At the DFT-PBEsol level, CuRh4Sc5 (space group #123) shows an electronic density of states near the Fermi level (within about 0.2 eV) of 0.434 states/eV per atom.